[PET-OMAD-S (machine-learned potential)] LaIn3 intermetallic (Pm-3m): longitudinal wave speed cL in a polycrystal = 3.499 km s⁻¹, isotropic aggregate VS = 1.881 km s⁻¹, Debye temperature derived from elastic moduli = 211.2 K; vs experimental value: Debye temperature 168.5 K (calorimetric, from lattice specific heat above 20 K)